- NiO4W(010) surface (#14), 7.0 Å thick film: vdW-DF-cx net magnetic moment 0.33 μB per atom
- GaGe3Mn8 (#38): HISS net magnetic moment 2.75 μB per atom
- Co2Fe3Pt(10-10) surface (#164), 14.0 Å thick film: WC net magnetic moment 2.00 μB per atom
- Pu3Ga (Pm-3m), (311) surface, 4.0 Å film: DFT (PBEsol) (remark: not the ground state) net magnetic moment 4.57 μB per atom
- LiNa3NpO5 (#8): hybrid DFT (HSE06) net magnetic moment 0.10 μB per atom
- Hf3S10V2 (#12): DFT (r2SCAN) net magnetic moment 0.14 μB per atom
- ilmenite-type Cl3MnNa: r2SCAN+rVV10 net magnetic moment 1.00 μB per atom
- Fe4Pd4Ni5, (100) film, about 9 Å thick (on the ordered crystal's own axes), with Mn for the outermost Fe: HISS net magnetic moment 1.50 μB per atom
- Co2Nb3W (#123): HSEsol net magnetic moment 0.57 μB per atom
- AuCoIn(11-20) surface (#156), 4.4 Å thick film: DFT (PBEsol) net magnetic moment 0.52 μB per atom
- CrO4Pd (#109): optB88-vdW net magnetic moment 0.32 μB per atom
- F4FeMg(001) surface (#15), 7.1 Å thick film: hybrid DFT (HSE06) net magnetic moment 0.67 μB per atom